{"compound": "O-site N in amorphous In-Zn mixed oxide ([In]:[Zn] = 1:3)", "system": "fourfold oxygen site, bonds before substitution 1.95, 1.98 and 2.01 Å to Zn and 2.22 Å to In, ε_F at the CBM, ½N2 and ½O2 as references", "method": "HISS", "remark": "a learned potential made the glass; not checked against measurements, and a related check on crystals missed; one site in one model", "charged-state formation energy (q = +1) [eV]": 6.28, "charged-state formation energy (q = -1) [eV]": 3.46}
{"compound": "silicon monovacancy near the interface of Si3N4 with the (001) face of silicon", "system": "4-fold Si-coordinated site in Si, 3.8 Å away from interface 2, E_F = E_V(Si), μ from elemental Si", "method": "HSE06", "remark": "one site in one model; includes a wider rearrangement of the stack; not converged with the cell's size; not checked against measurements", "ΔH_f (q = +1) [eV]": 3.29}